[r2SCAN+U] MoGa2CaO6 (space group C2/c, #15): electron mass (along c) = 2.1 m_e
[r2SCAN+rVV10] NaHgBr3 (space group P-1): electron mass (at 14° from [1−11]) = 0.29 m_e, electron mass (at 22° from [110]) = 0.45 m_e, electron mass (at 22° from [011]) = 0.57 m_e
[r2SCAN+rVV10] BaO (space group P63/m, #176): electron mass (in the ab plane) = 0.53 m_e, electron mass (along c) = 0.79 m_e; vs measured: BaO (phase not stated): electron mass = 0.86 m_e (500 to 700 K, polaron, Hall mobility), electron mass = 0.59 m_e (600 K, Hall mobility)
[r²SCAN] IrHg2Na2O6 (space group C2/m, #12): electron mass (at 16° from c) = 8.4 m_e, electron mass (along b) = 12 m_e, electron mass (at 16° from the normal to the bc plane) = 31 m_e